Computed values

Compound & Case & Theory & Remark & min E$_{seg}$ vs. substitutional solute in bulk TiSi$_2$ (E$_{seg}$ < 0: segregation favored) [eV] \\
\hline
W substituting for Ti at the (011) twin boundary in C54 TiSi2 & one solute atom per 1.13 nm², with a the shortest axis and c the longest & r2SCAN & not checked against measurements & 0.09 \\